Computed values

At the HISS level, CaAg3Ga2 in Cmmm (biaxial ε∥ = -2%, (001) plane) shows a calculated band-gap energy of 0.00 eV.